When an O atom (bonded to 1 In, 1 Ga and 2 Zn at 1.86 to 2.23 Å) in amorphous InGaZnO4 (non-defective cell, melt-quench realization 5) is calculated with DFT (r2SCAN) (remark: such values missed their lab check; a learned potential made the glass), the quadrupole coupling C_Q of ¹⁷O is -1.90 MHz and the field-gradient asymmetry η is 0.12.